Calculated properties

crystal; symmetry; method; near-Fermi-level density of states (DOS, window half-width ≈ 0.2 eV) [states/eV per atom]
IrAg2CuAl4; P3m1; vdW-DF; 0.224